r2SCAN gives Gd2Ta3CN4 [P63/mmc] a formation energy of -1.3 eV/atom.
r2SCAN gives AlPS [Pnma] a density of 2.23 g/cm³, an energy above competing phases of 95 meV/atom and a cohesive energy of 4.07 eV/atom.
r2SCAN predicts that Li4Al6O9 [P3m1] (spin-unpolarized) has a formation energy of -2.7 eV/atom.
evGW0 predicts that Rb2LiAlF6 [P63mc] has a calculated band gap of 12.7 eV.
r2SCAN gives Ti4NiCd [P4/mmm] a formation energy of -0.2 eV/atom.
LDA gives perovskite LuGaO3 [Pnma] a static dielectric constant of 19.
Experimentally, CuF2 (P21/c) has a formation enthalpy of -126.9 kcal/mol (298 K). r2SCAN+rVV10 gives CuF2 [Pca21] a formation energy of -1.8 eV/atom.
Experiment gives Ca3MgSi2O8 (P21/c) a density of 3.33 g/cm³ (merwinite). HSE06 gives Ca3MgSi2O8 [P21/c] a calculated least direct gap of 6.81 eV, a density of 3.31 g/cm³ and an energy above competing phases of 36 meV/atom.
r2SCAN predicts that K7CuF9 [R3m] has a density of 2.79 g/cm³, an energy above competing phases of 41 meV/atom and a cohesive energy of 3.78 eV/atom.
an optimally tuned hybrid (PBE-based) predicts that Rb3YO3 [C2/m] has a tuned share of exact exchange at short range of 25.8 % and a spread of the Wannier function that it's tuned on of 1.41 Å².
r2SCAN predicts that Rb2LiBiF6 [Fm-3m] has a volume of 16 Å³/atom.
r2SCAN predicts that BaCuFeS3 [C2221] has a largest atomic moment of 3.31 μB, a magnetisation of 0.00 T and a lead of parallel spins over the best other order of -242 meV per magnetic atom.
a fit to the RPA's screening (on r2SCAN's bands) predicts that (NH4)2S4 [I-42d] has an inverse range of the screening of 1.19 Å⁻¹.
r2SCAN+U gives La2CuTiO6 [P21/c] a volume of 12 Å³/atom.
r2SCAN predicts that Li5YO4 [Pmmn] has a calculated least direct gap of 4.65 eV.
HSE06 gives Tl2InBr3 [Cmcm] a calculated band gap of 2.2 eV.